{"formula": "orthorhombic lithium antimonate", "sg": "Pnna", "xc": "DFT (r2SCAN)", "average frequency weighted by the Li partial VDOS [cm-1]": 340, "average frequency weighted by the Sb partial VDOS [cm-1]": 241, "average frequency weighted by the O partial VDOS [cm-1]": 471}
{"formula": "BaNi3FeO8", "sg": "C2/m", "xc": "r2SCAN+U", "average frequency weighted by the Ba partial VDOS [cm-1]": 85, "average frequency weighted by the Ni partial VDOS [cm-1]": 345, "average frequency weighted by the Fe partial VDOS [cm-1]": 248, "average frequency weighted by the O partial VDOS [cm-1]": 474}
{"formula": "α-potassium erbium tungstate", "xc": "DFT (r2SCAN)", "average frequency weighted by the K partial VDOS [cm-1]": 129, "average frequency weighted by the Er partial VDOS [cm-1]": 133, "average frequency weighted by the W partial VDOS [cm-1]": 204, "average frequency weighted by the O partial VDOS [cm-1]": 469}
{"formula": "monoclinic Sr2CoRhO6", "sg": "C2/m", "xc": "r2SCAN+U", "average frequency weighted by the Sr partial VDOS [cm-1]": 125, "average frequency weighted by the Co partial VDOS [cm-1]": 219, "average frequency weighted by the Rh partial VDOS [cm-1]": 267, "average frequency weighted by the O partial VDOS [cm-1]": 377}
{"formula": "trigonal Cr2Se3S", "sg": "P3m1", "xc": "r2SCAN+rVV10", "average frequency weighted by the Cr partial VDOS [cm-1]": 254, "average frequency weighted by the Se partial VDOS [cm-1]": 159, "average frequency weighted by the S partial VDOS [cm-1]": 266}
{"formula": "tetragonal In2Se2S", "sg": "I41md", "xc": "r2SCAN+rVV10", "average frequency weighted by the In partial VDOS [cm-1]": 123, "average frequency weighted by the Se partial VDOS [cm-1]": 146, "average frequency weighted by the S partial VDOS [cm-1]": 205}
{"formula": "half-Heusler TiPtGe", "xc": "DFT (r2SCAN)", "average frequency weighted by the Ti partial VDOS [cm-1]": 257, "average frequency weighted by the Pt partial VDOS [cm-1]": 127, "average frequency weighted by the Ge partial VDOS [cm-1]": 186}
{"formula": "cubic ZnMnFe4O8", "sg": "F-43m", "xc": "r2SCAN+U", "average frequency weighted by the Zn partial VDOS [cm-1]": 181, "average frequency weighted by the Mn partial VDOS [cm-1]": 215, "average frequency weighted by the Fe partial VDOS [cm-1]": 246, "average frequency weighted by the O partial VDOS [cm-1]": 437}
{"formula": "monoclinic PbGe(PO4)2", "sg": "C2/c", "xc": "DFT (r2SCAN)", "average frequency weighted by the Pb partial VDOS [cm-1]": 65, "average frequency weighted by the Ge partial VDOS [cm-1]": 286, "average frequency weighted by the P partial VDOS [cm-1]": 648, "average frequency weighted by the O partial VDOS [cm-1]": 524}
{"formula": "RbLu(SO4)2", "sg": "P2/c", "xc": "DFT (r2SCAN)", "average frequency weighted by the Rb partial VDOS [cm-1]": 78, "average frequency weighted by the Lu partial VDOS [cm-1]": 130, "average frequency weighted by the S partial VDOS [cm-1]": 690, "average frequency weighted by the O partial VDOS [cm-1]": 512}
{"formula": "rutile NiF2", "sg": "P42/mnm", "xc": "r2SCAN+U", "average frequency weighted by the Ni partial VDOS [cm-1]": 238, "average frequency weighted by the F partial VDOS [cm-1]": 319}
{"formula": "orthorhombic CaTiN2", "sg": "Pmmn", "xc": "DFT (r2SCAN)", "average frequency weighted by the Ca partial VDOS [cm-1]": 184, "average frequency weighted by the Ti partial VDOS [cm-1]": 353, "average frequency weighted by the N partial VDOS [cm-1]": 471}
{"formula": "orthorhombic gadolinium manganite", "sg": "Pnma", "xc": "r2SCAN+U", "average frequency weighted by the Gd partial VDOS [cm-1]": 131, "average frequency weighted by the Mn partial VDOS [cm-1]": 285, "average frequency weighted by the O partial VDOS [cm-1]": 405}
{"formula": "triclinic InV2O6", "sg": "P-1", "xc": "r2SCAN+U", "average frequency weighted by the In partial VDOS [cm-1]": 149, "average frequency weighted by the V partial VDOS [cm-1]": 351, "average frequency weighted by the O partial VDOS [cm-1]": 442}
{"formula": "trigonal HgSnSe", "sg": "P3m1", "xc": "r2SCAN+rVV10", "average frequency weighted by the Hg partial VDOS [cm-1]": 49, "average frequency weighted by the Sn partial VDOS [cm-1]": 85, "average frequency weighted by the Se partial VDOS [cm-1]": 97}
{"formula": "tetragonal HgZn(SeCN)4", "sg": "I-4", "xc": "DFT (r2SCAN)", "average frequency weighted by the Hg partial VDOS [cm-1]": 60, "average frequency weighted by the Zn partial VDOS [cm-1]": 181, "average frequency weighted by the C partial VDOS [cm-1]": 720, "average frequency weighted by the N partial VDOS [cm-1]": 564, "average frequency weighted by the Se partial VDOS [cm-1]": 130}
{"formula": "tetragonal Ta3Co5B2", "sg": "P4/mbm", "xc": "DFT (r2SCAN)", "average phonon frequency [cm-1]": 256, "T_D derived from the average phonon frequency [K]": 491, "maximum phonon gap [cm-1]": 106, "phonon zero-point energy E_ZP [meV/atom]": 47.6, "c_V(298 K) [J/(g K)]": 0.250}
{"formula": "hexagonal NaBeSb", "sg": "P63/mmc", "xc": "DFT (r2SCAN)", "average frequency weighted by the Na partial VDOS [cm-1]": 127, "average frequency weighted by the Be partial VDOS [cm-1]": 426, "average frequency weighted by the Sb partial VDOS [cm-1]": 109}
{"formula": "M-type gadolinium tantalate", "xc": "DFT (r2SCAN)", "average frequency weighted by the Gd partial VDOS [cm-1]": 139, "average frequency weighted by the Ta partial VDOS [cm-1]": 184, "average frequency weighted by the O partial VDOS [cm-1]": 451}
{"formula": "hexagonal Ti5Ge3O", "sg": "P63/mcm", "xc": "DFT (r2SCAN)", "average frequency weighted by the Ti partial VDOS [cm-1]": 241, "average frequency weighted by the Ge partial VDOS [cm-1]": 195, "average frequency weighted by the O partial VDOS [cm-1]": 362}
{"formula": "monoclinic cobalt diarsenide", "xc": "DFT (r2SCAN)", "average frequency weighted by the Co partial VDOS [cm-1]": 256, "average frequency weighted by the As partial VDOS [cm-1]": 200}
{"formula": "27R-silicon carbide", "xc": "DFT (r2SCAN)", "average frequency weighted by the Si partial VDOS [cm-1]": 469, "average frequency weighted by the C partial VDOS [cm-1]": 735}
{"formula": "Y2ZrS5", "sg": "Pnma", "xc": "DFT (r2SCAN)", "average frequency weighted by the Y partial VDOS [cm-1]": 138, "average frequency weighted by the Zr partial VDOS [cm-1]": 173, "average frequency weighted by the S partial VDOS [cm-1]": 245}
{"formula": "monoclinic Mn5CrO12", "sg": "C2/m", "xc": "r2SCAN+U+rVV10", "average frequency weighted by the Mn partial VDOS [cm-1]": 335, "average frequency weighted by the Cr partial VDOS [cm-1]": 309, "average frequency weighted by the O partial VDOS [cm-1]": 494}
{"formula": "rhombohedral octalithium stannate", "sg": "R-3", "xc": "DFT (r2SCAN)", "average frequency weighted by the Li partial VDOS [cm-1]": 444, "average frequency weighted by the Sn partial VDOS [cm-1]": 210, "average frequency weighted by the O partial VDOS [cm-1]": 406}
{"formula": "NiAs-type AlAs", "sg": "P63/mmc", "xc": "DFT (r2SCAN)", "average frequency weighted by the Al partial VDOS [cm-1]": 221, "average frequency weighted by the As partial VDOS [cm-1]": 156}
{"formula": "AgBi2O3F", "sg": "P21/m", "xc": "r2SCAN+rVV10", "average frequency weighted by the Ag partial VDOS [cm-1]": 97, "average frequency weighted by the Bi partial VDOS [cm-1]": 105, "average frequency weighted by the O partial VDOS [cm-1]": 360, "average frequency weighted by the F partial VDOS [cm-1]": 200}
{"formula": "Na2Gd2MgSi4O12F2", "sg": "P21/c", "xc": "DFT (r2SCAN)", "average frequency weighted by the Na partial VDOS [cm-1]": 159, "average frequency weighted by the Gd partial VDOS [cm-1]": 140, "average frequency weighted by the Mg partial VDOS [cm-1]": 348, "average frequency weighted by the Si partial VDOS [cm-1]": 590, "average frequency weighted by the O partial VDOS [cm-1]": 503, "average frequency weighted by the F partial VDOS [cm-1]": 297}
{"formula": "orthorhombic Ba2TmInSe5", "sg": "Cmc21", "xc": "r2SCAN+rVV10", "average frequency weighted by the Ba partial VDOS [cm-1]": 87, "average frequency weighted by the Tm partial VDOS [cm-1]": 99, "average frequency weighted by the In partial VDOS [cm-1]": 123, "average frequency weighted by the Se partial VDOS [cm-1]": 132}
{"formula": "BaCrAsO6", "sg": "P312", "xc": "r2SCAN+U", "average frequency weighted by the Ba partial VDOS [cm-1]": 90, "average frequency weighted by the Cr partial VDOS [cm-1]": 359, "average frequency weighted by the As partial VDOS [cm-1]": 288, "average frequency weighted by the O partial VDOS [cm-1]": 462}
{"formula": "MgRuSn4", "sg": "I4/mcm", "xc": "DFT (r2SCAN)", "average frequency weighted by the Mg partial VDOS [cm-1]": 223, "average frequency weighted by the Ru partial VDOS [cm-1]": 149, "average frequency weighted by the Sn partial VDOS [cm-1]": 117}
{"formula": "CaAsP", "sg": "Pm", "xc": "DFT (r2SCAN)", "average frequency weighted by the Ca partial VDOS [cm-1]": 174, "average frequency weighted by the As partial VDOS [cm-1]": 150, "average frequency weighted by the P partial VDOS [cm-1]": 241}